First-principles data

MgSi in Cmcm, no. 63 was studied in r2SCAN, where its reflectance dip wavelength equals 670 nm and its dip reflectance equals 35 %.

Within r2SCAN, AlCoSc in P-62m, no. 189 is found to have a reflectance dip wavelength of 670 nm and a dip reflectance of 50 %.

Rh<sub>5</sub>MnS in P4/mmm, no. 123 was studied in r2SCAN, where its reflectance dip wavelength equals 510 nm and its dip reflectance equals 57 %.

Within r2SCAN, AuY<sub>4</sub>O<sub>7</sub> in C2/m, no. 12 is found to have a reflectance dip wavelength of 660 nm and a dip reflectance of 10 %.